DFT results

Calculations on the (101) facet of CuAl2-type Fe2B (6.4 Å film) with optB86b-vdW yield a density of states within about 0.2 eV of the Fermi level of 0.866 states/eV per atom, a spin polarisation near the Fermi level of -37.52 % and a largest spin moment on one atom of 2.466 μB. Calculations on a nanosheet of Zn6P3ICl2 with HSE06@PBE yield a calculated band gap of 1.41 eV. Calculations on NaCl-type InTe with PBEsol yield a density of states within about 0.2 eV of the Fermi level of 0.450 states/eV per atom. With r2SCAN, we obtain for a Vac_Ir^0 center (site 3 of 4) in orthorhombic Ir7Pt [Cmmm] (32-atom cell, Ir-rich) a formation energy of 1.55 eV. With r2SCAN, we obtain for hexagonal TiReSi [P-62m] (remark: doubtful: it includes the strain energy of another functional's geometry) a formation energy of -0.80 eV/atom. Calculations on S substituting for P (site 2 of 2) in B5P3As2 [Imm2] (1 in 9) with WC (remark: doubtful: it includes the strain energy of another functional's geometry) yield a substitution energy of 1.46 eV. Calculations on WMoS4 [Pmma] with rev-vdW-DF2 yield a volume of 17.9 Å³/atom. With PET-OMAD-S (machine-learned potential), we obtain for trigonal AgGaSeTe [P3m1] an elastic constant C44 of 12.20 GPa, a Poisson's ratio (Hill average) of 0.407, a longitudinal speed of sound in a polycrystal of 3.404 km/s, a transverse speed of sound in a polycrystal of 1.349 km/s and an elastic Debye temperature of 162.3 K. With LDA, we obtain for CdHg3Te4 [Pm-3m] a density of states within about 0.4 eV of the Fermi level of 0.469 states/eV per atom and a highest zone-centre vibration of the computed cell of 131.0 cm⁻¹. Calculations on the (11-20) surface of In2Ga2PAs3 [R3m] (8.2 Å film) with LDA yield a surface energy of 0.64 J/m2. Calculations on trigonal Ga3Sc2AlN6 [P31m] with MACE-MPA-0 (machine-learned potential) yield a lowest optical phonon at the zone centre (negative if imaginary) of 139.9 cm⁻¹. With revTPSS, we obtain for a Ge_Pb center in hexagonal SiPb [P63mc] (1 in 18) a density of states within about 0.4 eV of the Fermi level of 0.138 states/eV per atom. Calculations on tetragonal YAgIn [I4mm] with PBE yield an elastic Debye temperature of 220.3 K. Calculations on the (110) facet of chalcopyrite AgInS2 (8.4 Å film) with r2SCAN yield an ionization potential of 6.09 eV. With PBE, we obtain for a (100) thin film of WMo (about 8 Å thick) a density of states within about 0.2 eV of the Fermi level of 1.345 states/eV per atom. With r2SCAN, we obtain for a Nb_Hf center (site 1 of 2) in orthorhombic Hf3ZrO8 [Amm2] (1 in 6) a net spin moment of the cell of 1 μB.